Calculated properties

an O vacancy occupied by two H in amorphous In-Ga-Zn oxide with In:Ga:Zn = 3:2:1 (mean value over the sites) was studied in HISS + transition-state theory with r2SCAN prefactors (remark: a learned potential made the glass; not checked against measurements; in r2SCAN it would probably ionise first at some sites), where its log10 rate constant (s⁻¹) at 100 °C for M–H → M′–H transfer over the lowest barrier, q = 0 equals 0.8, its log10 rate constant (s⁻¹) at 250 °C for M–H → M′–H transfer over the lowest barrier, q = 0 equals 4.2 and its log10 rate constant (s⁻¹) at 400 °C for M–H → M′–H transfer over the lowest barrier, q = 0 equals 6.0.

H at an interstitial site in amorphous In-Ga oxide (In:Ga = 3:1 at. ratio) (mean value over the sites) was studied in DD-PBE0 + transition-state theory with r2SCAN prefactors (remark: a learned potential made the glass; not checked against measurements), where its common logarithm of the proton jump frequency in s⁻¹ from one O to another over the lowest barrier, charge state +1, at 100 °C equals 6.7, its common logarithm of the proton jump frequency in s⁻¹ from one O to another over the lowest barrier, charge state +1, at 250 °C equals 8.2 and its common logarithm of the proton jump frequency in s⁻¹ from one O to another over the lowest barrier, charge state +1, at 400 °C equals 9.3.

the interstitial H2 molecule in InGaZnO4 (amorphous, low density, 5.24 g/cm³) (mean across sites adjacent to voids) was studied in HSE06 + transition-state theory with r2SCAN prefactors (remark: a learned potential made the glass; not checked against measurements), where its decimal logarithm of the per-second rate of the lowest-barrier step from H2 to a metal-bonded H plus a hydroxyl group at 100 °C, charge 0 equals 4.2, its decimal logarithm of the per-second rate of the lowest-barrier step from H2 to a metal-bonded H plus a hydroxyl group at 250 °C, charge 0 equals 6.1 and its decimal logarithm of the per-second rate of the lowest-barrier step from H2 to a metal-bonded H plus a hydroxyl group at 400 °C, charge 0 equals 7.1.

interstitial H in amorphous In-Ga-Zn oxide (In:Ga:Zn = 4:2:3) (mean over sites) was studied in r2SCAN + transition-state theory (remark: a learned potential made the glass; not checked against measurements; in r2SCAN it would probably ionise first at some sites), where its log10 rate constant (s⁻¹) at 100 °C for M–H → M′–H transfer over the lowest barrier, q = -1 equals 3.1, its log10 rate constant (s⁻¹) at 250 °C for M–H → M′–H transfer over the lowest barrier, q = -1 equals 5.9 and its log10 rate constant (s⁻¹) at 400 °C for M–H → M′–H transfer over the lowest barrier, q = -1 equals 7.5.